Simulation summary

formula & symmetry & case & method & remark & result & lab value \\
\hline
Zn$_2$Ag$_3$F$_8$ & C2/m & (010) surface plane, 9.6 Å thick & PET-MAD-S 1.6 (machine-learned potential) & - & γ$_{surf}$ 0.43 J/m2 & - \\
AlMoTaTi & P4mm & (110) surface plane, 4.6 Å thick & HSE & doubtful: it includes the strain energy of another functional's geometry & γ$_{surf}$ 2.36 J/m2 & - \\
ZnTeO$_3$ & Pnma & - & GGA-PBEsol & - & Hill-averaged shear modulus G$_H$ 48.71 GPa; E$_{Hill}$ 126.5 GPa; Poisson's ratio ν$_H$ in the Hill approximation 0.298; polycrystalline longitudinal sound velocity 5.014 km/s; aggregate shear-wave velocity V$_S$ 2.690 km/s; Θ$_D$ (elastic) 391.8 K & - \\
CoRh3As4S4 & R3 & - & r²SCAN & - & atomic volume 15.8 Å³/atom & - \\
Ti4Pd2Si3Ge & Amm2 & - & r²SCAN & - & aggregate shear-wave velocity V$_S$ 3.939 km/s; Θ$_D$ (elastic) 528.5 K & - \\
DyNiIn$_{2}$ & Cmcm & - & MS-PBEl & - & net magnetization 1.19 Bohr magnetons per atom & - \\
La3NiInSbS6 & P1 & far pair & HSE & - & theoretical HOMO-LUMO energy gap ΔE$_{HL}$ 0.895 eV & - \\
NiMn$_2$Cr & Fm$\bar{3}$m & niobium atom occupying a chromium lattice site, on 1 of 8 sublattice sites & GGA-PBEsol & doubtful & electronic DOS in a window of about ±0.4 eV centered on the Fermi energy 1.049 states/eV per atom; DOS spin polarization near E$_F$ -38.24 %; M$_{tot}$ per cell 33.74 Bohr magnetons; largest local spin magnetic moment μ$_{spin}$ 2.462 Bohr magnetons & - \\
Pt$_3$PdTi$_4$ & Fmm2 & - & mBEEF & doubtful: it includes the strain energy of another functional's geometry & mixing enthalpy with respect to Pmma TiPt and Pmma TiPd -7.270 meV per atom & - \\
AlPt$_3$Fe$_2$ & Cmmm & (010) surface plane, 11.7 Å thick & HISS & - & theoretical band-gap energy 0.00 eV & - \\
SnZnCs$_2$Te$_4$ & I$\bar{4}$2m & - & r²SCAN & - & a-axis length 9.226 angstrom; unit-cell edge length c 7.364 angstrom & - \\
ZnO & Pnma & (001) surface plane, 7.8 Å thick & GGA-PBEsol & - & ionization energy 5.35 eV & ZnO (P63mc): ionisation energy 7.3 eV (n-type, photoelectric emission) \\
MnAu6Ag2 & C2/m & - & HSE & - & formation enthalpy -0.16 eV per atom & - \\
RhTi & Cmcm & (010) surface plane, 9.3 Å thick & mBEEF & - & electronic DOS in a window of about ±0.2 eV centered on the Fermi energy 0.670 states/eV per atom & - \\
HgCdBeTe$_3$ & Cm & (010) surface plane, 8.7 Å thick & GGA-PBEsol & - & electron affinity (EA) 3.75 eV & - \\
As$_2$O$_3$ & - & isolated sheet & WC & - & electron affinity (EA) 2.11 eV & - \\